Calculated properties

* MoWTa2S8 (Imm2), substitutional phosphorus on the sulfur site (PS) (site 3 of 4), 1 out of 16: r2SCAN+D3(BJ) substitution energy E_sub 2.3 eV
* Pb3O4 (Pbam), substitutional bromine on the lead site (BrPb) (site 2 of 2), 1 out of 12: HSE06 substitution energy E_sub 3.8 eV
* CaSnS2 (P4/nmm), Ge substituting for Sn, 1 in 8: MACE-MPA-0 (machine-learned potential) substitution energy E_sub 0.4 eV
* Ga3In5Te4Se4 (P3m1), substitutional iodine on the selenium site (ISe) (site 2 of 4), 1 out of 12: r2SCAN+D3(BJ) substitution energy E_sub 0.8 eV
* Ge8SSe7 (Cm), substitutional bismuth on the selenium site (BiSe) (site 1 of 5), 1 out of 14: SCAN+rVV10 (remark: doubtful: it includes the strain energy of another functional's geometry) substitution energy E_sub 1.9 eV
* GaInSe2 (R3m), substitutional aluminum on the gallium site (AlGa) (site 1 of 2), 1 out of 8: HSE06+D3(BJ) (remark: doubtful: it includes the strain energy of another functional's geometry) substitution energy E_sub -0.3 eV
* SrV2O5 (Pmmn), Cr substituting for V, 1 in 8: r2SCAN+rVV10 substitution energy E_sub 1.9 eV
* SnMnCs2Te4 (P-1), substitutional bismuth on the manganese site (BiMn), 1 out of 4: LDA (remark: doubtful: it includes the strain energy of another functional's geometry) substitution energy E_sub 0.7 eV
* Al5In2As7 (R3m), substitutional zinc on the indium site (ZnIn) (site 1 of 2), 1 out of 6: PBEsol (remark: doubtful: it relaxed to a cell whose proportions differ from the given one's by over 8%) substitution energy E_sub 0.3 eV
* Fe2B (I4/mcm), substitutional platinum on the iron site (PtFe), 1 out of 16: MACE-MPA-0 (machine-learned potential) substitution energy E_sub 0.6 eV
* pyrite-type PbO2, substitutional selenium on the lead site (SePb), 1 out of 8: LDA (remark: doubtful: it includes the strain energy of another functional's geometry) substitution energy E_sub 1.3 eV
* PdKCsH4 (I-4m2), substitutional barium on the cesium site (BaCs), 1 out of 4: r2SCAN substitution energy E_sub -0.7 eV
* IrRh4 (R-3m), Pd substituting for Rh (next to 3 Ir and 9 Rh), 1 in 28: r2SCAN+rVV10 (remark: doubtful: it includes the strain energy of another functional's geometry) substitution energy E_sub 0.4 eV
* Sn3SeTe2 (P-3m1), substitutional sulfur on the selenium site (SSe), 1 out of 4: HSE06 (remark: doubtful: it includes the strain energy of another functional's geometry) substitution energy E_sub 0.1 eV
* Sn6Fe6Sc (P6/mmm), substitutional zinc on the tin site (ZnSn) (site 3 of 3), 1 out of 18: PBEsol substitution energy E_sub 0.6 eV
* triclinic WCuO4, substitutional scandium on the copper site (ScCu), 1 out of 4: r2SCAN (remark: not the ground state) substitution energy E_sub -7.7 eV
* CaZnPtGe2 (I-4m2), Sc substituting for Ca, 1 in 5: r2SCAN+SOC (remark: doubtful: it includes the strain energy of another functional's geometry) substitution energy E_sub 0.3 eV
* Zn2GeO4 (R-3), Cu substituting for Zn (site 1 of 2), 1 in 12: MACE-MPA-0 (machine-learned potential) substitution energy E_sub 2.5 eV
* B2 KF, substitutional chlorine on the fluorine site (ClF), 1 out of 16: HSE06 substitution energy E_sub 2.1 eV
* CoCu2GeS4 (I-42m), substitutional gallium on the germanium site (GaGe), 1 out of 4: HSE06 (remark: not the ground state; doubtful: it includes the strain energy of another functional's geometry) substitution energy E_sub -0.2 eV
* D019 AlTi3, substitutional nickel on the titanium site (NiTi), 1 out of 18: PET-OMat-S (machine-learned potential) substitution energy E_sub 0.0 eV
* GeI2 (P63mc), substitutional gallium on the germanium site (GaGe), 1 out of 8: HSE06 (remark: doubtful: it includes the strain energy of another functional's geometry) substitution energy E_sub 0.1 eV
* Ni8In2P (P4/mmm), S substituting for P, 1 in 4: SG4 (remark: doubtful: it includes the strain energy of another functional's geometry) substitution energy E_sub 0.8 eV
* Nb6VAl (Pm-3), Hf substituting for V, 1 in 4: HSE06 substitution energy E_sub 0.3 eV
* Nb3NaO8 (Pmmn), substitutional nitrogen on the oxygen site (NO) (site 4 of 5), 1 out of 32: r2SCAN substitution energy E_sub 4.9 eV
* Cu2CdGeTe4 (I-42m), Ti substituting for Cu, 1 in 8: HSE06 (remark: doubtful: the run may have ended in a false, metastable or unconverged electronic or spin state) substitution energy E_sub 0.0 eV
* NbInO4 (C2/m), substitutional lead on the indium site (PbIn), 1 out of 6: PBEsol substitution energy E_sub 2.5 eV
* Ag3PSe4 (Pmn21), Cr substituting for P, 1 in 4: PBEsol substitution energy E_sub 0.0 eV
* WZnO4 (P2/c), substitutional arsenic on the tungsten site (AsW), 1 out of 4: LDA (remark: doubtful: it includes the strain energy of another functional's geometry) substitution energy E_sub 5.6 eV
* MnCsTe2 (P-1), substitutional lead on the manganese site (PbMn), 1 out of 8: r2SCAN+rVV10 (remark: doubtful: it includes the strain energy of another functional's geometry) substitution energy E_sub 1.2 eV
* Co4B6O13 (I-43m), Bi substituting for Co, 1 in 8: PBEsol (remark: not the ground state) substitution energy E_sub -0.1 eV
* Ti2FeO5 (P-1), substitutional nitrogen on the oxygen site (NO) (next to 2 Fe and 2 Ti), 1 out of 20: r2SCAN substitution energy E_sub 3.3 eV